Simulation summary

r²SCAN gives Sr3Mg2Zn (P4/mmm) an average volume per atom of 34.2 Å^3/atom.